DFT results

r2SCAN predicts that B on Si's site next to C on Si's site in alpha-quartz SiO2 in P3221 (charge 0, C1 symmetry, local vibrational mode: the 3rd highest of 6) (remark: its lab check passed, but had no case like this) has a harm. freq. of 1341 cm^-1 and a mode wavenumber in the harmonic approximation (defect B as B-10 rather than B-11) of 1376 cm^-1. r2SCAN+rVV10 predicts that the band of the antisymmetric Si-H stretch of SiH3 bonded to Si (4 modes per cell) at the reacting site after the step Si2H6(g) → SiH3* + SiH3* (at an adatom and the nearest rest atom (bare Si and bare Si)) on clean Si(111)-2×2 with adatoms (computational cell 1.5 nm² in area) (remark: the product may have lower forms) has a mean harmonic wavenumber weighted by IR intensity of 2207 cm^-1, a Morse-estimated fundamental ν01 of 2129 cm^-1 and a ν̃_harm with H replaced by ²H of 1594 cm^-1.